r2SCAN predicts that Mg2B in R-3m has a mean atomic volume of 15.8 A^3/atom.
r2SCAN+U gives SnCrYO6 in No. 9 a number of electrons in occupied 5p states per Sn atom of 0.8, a Sn 5p-band center vs. VBM (occupied states) of -4.06 eV, a number of electrons in occupied 2p states per O atom of 4.9 and an O 2p-band center vs. VBM (occupied states) of -2.54 eV.
r2SCAN predicts that Ca4RhZn3 in Pmm2 has an optical absorption per unit volume of a small spherical particle in water between 400 and 700 nm of 31 μm²/μm³ and an optical absorption per unit volume of a small spherical particle in water between 700 and 1350 nm of 6.0 μm²/μm³.
r2SCAN gives Ni7Cr in No. 187 an average Bader volume per Cr atom of 9.8 Å^3 and an average Bader volume per Ni atom of 11.0 Å^3.
r2SCAN gives lanthanum fluoroselenide in No. 187 an average Bader volume per La atom of 19.7 Å^3, an average Bader volume per Se atom of 32.4 Å^3 and an average Bader volume per F atom of 12.2 Å^3.
r2SCAN+rVV10 gives SrTl4Br6 in No. 167 a formation energy from the elements of -1.31 eV atom⁻¹.
r2SCAN+U+rVV10 shifted to the HSE06 gap gives MoTl2CsCl8 in No. 10 a computed absorption onset relative to the band gap of 0.01 eV, a photon energy hν at the 10 per micron onset of direct absorption of 0.73 eV, an absorption coefficient at 589 nm from direct transitions of 13 per μm and a theoretical maximum power conversion efficiency of a 0.5 μm thick solar cell from direct absorption of 13.6 %.
r2SCAN gives WCa2BaN4 in No. 31 an energy offset between the first and second valence bands of 0.00 eV.